DFT results

- baddeleyite (zirconia), Ga replacing Zr (Ga_Zr), charge 0, spin 1/2, about C1 symmetry, nucleus: Zr with 7 O at 2.03 to 2.28 Å, 2.28 Å from the atom with the most spin: HSE06 (remark: a lower, rearranged state exists; the isotropic part is numerically unsure by about 3 MHz; the isotropic part lacks core polarization) A(⁹¹Zr) principal value (smallest in magnitude) 8.89 MHz, ⁹¹Zr principal hyperfine coupling constant of intermediate magnitude 9.40 MHz, zirconium-91 principal hyperfine coupling (largest in magnitude) 11.0 MHz